## CuIn3P2Te2(001) slab (#115)
r²SCAN+rVV10 results
remark: may be polar
specific surface energy: 1.03 J m-2

## O8SnZr3(110) slab (#215)
r²SCAN results
specific surface energy: 1.94 J m-2

## Dy6Mn23 (Fm-3m), (311) surface
r²SCAN results
specific surface energy: 1.70 J m-2

## Pt2SiY(100) slab (#62)
r²SCAN results
specific surface energy: 1.60 J m-2

## Ca5Ni3(102) slab (#140), spin polarization neglected
r²SCAN results
specific surface energy: 0.70 J m-2

## Zr2IrAl3 (R-3m), (12-32) surface
r²SCAN results
specific surface energy: 2.06 J m-2

## Bi4Sc5Se(10-17) slab (#166)
r²SCAN results
specific surface energy: 0.57 J m-2

## InMg3N(310) slab (#221)
r²SCAN results
specific surface energy: 0.96 J m-2

## Mg3STe2(01-13) slab (#156)
r²SCAN+rVV10 results
specific surface energy: 0.54 J m-2

## Hf4NbScSi4(10-1) slab (#6)
r²SCAN results
specific surface energy: 2.27 J m-2

## W2B (I4/mcm), (211) surface
r²SCAN results
specific surface energy: 3.28 J m-2

## SZnZr3(130) slab (#63)
r²SCAN results
specific surface energy: 1.29 J m-2